Cm₂PoS₂ (space group P-3m1)
functional: r2SCAN+rVV10
DOS-weighted average of E − E_VBM over occupied S 3p states: -2.75 eV

CdPb₂Br₆ (space group P-3)
functional: r2SCAN+rVV10
DOS-weighted average of E − E_VBM over occupied Br 4p states: -1.59 eV

InTl₃K₂Cl₆ (space group C2/m)
functional: r2SCAN+rVV10
DOS-weighted average of E − E_VBM over occupied In 5s states: -2.25 eV
occupation n_5p per In atom: 0.8
occupation n_3p per Cl atom: 5.6
DOS-weighted average of E − E_VBM over occupied Cl 3p states: -2.64 eV

PaZn₂I₈ (space group C2/m)
functional: r2SCAN+rVV10
DOS-weighted average of E − E_VBM over occupied I 5p states: -2.77 eV

CeCs₂Br₅ (space group Pnma)
functional: r2SCAN+U
DOS-weighted average of E − E_VBM over occupied Br 4p states: -1.98 eV

CeBrCl3 (space group C2/m)
functional: r2SCAN+rVV10
DOS-weighted average of E − E_VBM over occupied Cl 3p states: -2.07 eV

LaNa₂RbCl₆ (space group R3)
functional: r2SCAN+rVV10
DOS-weighted average of E − E_VBM over occupied Cl 3p states: -0.84 eV

Rb₂GeSb₂ (space group Ibam)
functional: r2SCAN+rVV10
DOS-weighted average of E − E_VBM over occupied Sb 5s states: -8.51 eV
occupation n_5p per Sb atom: 3.9
DOS-weighted average of E − E_VBM over occupied Sb 5p states: -1.68 eV

PtTl₂Br₄Cl₂ (space group C2/m)
functional: r2SCAN+rVV10
DOS-weighted average of E − E_VBM over occupied Br 4p states: -1.75 eV
occupation n_3p per Cl atom: 5.4
DOS-weighted average of E − E_VBM over occupied Cl 3p states: -2.13 eV

HgAg₂SiSe₃S (space group Cm)
functional: r2SCAN+rVV10
DOS-weighted average of E − E_VBM over occupied Se 4p states: -3.03 eV
occupation n_3p per S atom: 4.8
DOS-weighted average of E − E_VBM over occupied S 3p states: -3.34 eV

LuCs₃As₂ (space group Ibam)
functional: r2SCAN+rVV10
DOS-weighted average of E − E_VBM over occupied As 4s states: -9.17 eV
occupation n_4p per As atom: 4.5
DOS-weighted average of E − E_VBM over occupied As 4p states: -1.04 eV

GaCdPS (space group R3m)
functional: DFT (r2SCAN)
DOS-weighted average of E − E_VBM over occupied P 3p states: -2.38 eV
occupation n_3p per S atom: 5.1
DOS-weighted average of E − E_VBM over occupied S 3p states: -2.68 eV